{"compound": "AuCMnSc2", "space_group": "P4/mmm, No. 123", "system": "pressure: 2 GPa", "method": "GGA-PBEsol", "remark": "not the ground state", "frequency of the lowest Γ-point optical mode (negative values denote imaginary frequencies) [cm-1]": 97.57}